DFT results

DFT (PBEsol) predicts that TiZr2C2 (Immm) has a density of states within about 0.2 eV of the Fermi level of 0.510 states/eV per atom, a shear modulus (Hill average) of 107.7 GPa, a Young's modulus (Hill average) of 267.6 GPa, a Poisson's ratio (Hill average) of 0.242, a longitudinal speed of sound in a polycrystal of 7.256 km/s and a transverse speed of sound in a polycrystal of 4.231 km/s.

MS-PBEl predicts that MgHgSn2P4 (I-4) has a volume of 25.6 Å³/atom.